Task: estimate the optB88-vdW result for TiAl3-type InPd3.
Answer: volume 16.4 Å³/atom

Task: estimate the LDA result for Sn4ZnSe5 (space group I4, #79).
Answer: volume 24.6 Å³/atom

Task: estimate the PBEsol result for HfIn2O5 (space group Cmcm, #63).
Answer: volume 14.3 Å³/atom

Q: What does SevenNet-l3i5 (machine-learned potential) give for Tl2PdF6 (space group Fm-3m, #225)?
A: The volume is 17.9 Å³/atom.

Q: What does WC give for CdBa2F6 (space group Immm, #71)?
A: The volume is 17.2 Å³/atom.

Task: estimate the r²SCAN result for Si5C3 (space group I-42m, #121) ([001] axis strained uniaxially by +3%).
Answer: volume 12.6 Å³/atom

Q: What does PBEsol give for KHBrI (space group P1) (remark: doubtful)?
A: The volume is 37.2 Å³/atom.

Q: What does AM05 give for Zr3N2 (space group R-3m, #166) (at p = 3 GPa)?
A: The volume is 14.0 Å³/atom.